Computed values

When magnesium dibromide (MgBr2) in P-3m1 is calculated with r2SCAN+rVV10, the G-modulus is 12 GPa and the Young's modulus (Y) is 31 GPa.
We ran r2SCAN on chalcopyrite MgSnP2 and found that its hydrogenic donor ionization energy ED is 21.5 meV, its orbit radius of a donor electron in the hydrogenic model is 31.4 Å and its static permittivity εs in the screened Coulomb potential of a point charge is 10.6.
When LaCuZn in P-62m is calculated with r2SCAN, the bulk modulus B0 is 60 GPa.
We ran r2SCAN on Zr6ZnN in R-3 and found that its G-modulus is 20 GPa and its Young's modulus (Y) is 56 GPa.
When TaOs in Pm-3m is calculated with r2SCAN, the net magnetic moment μ is 0.00 μB/atom.
We ran PBEsol on the (001) surface of TaPd in P4/nmm and found that its work function φ is 4.98 eV.
When Sr3Sc4O9 in R3 is calculated with PBEsol, the crystallographic density Dx is 4.52 g/cm^3 and the energy relative to competing phases is 35 meV per atom.
We ran r2SCAN+rVV10 on wurtzite aluminium arsenide and found that its G-modulus is 43 GPa and its Young's modulus (Y) is 109 GPa. In experiments on AlAs (F-43m), the shear modulus is 42.4 GPa and the Young's modulus is 116 GPa.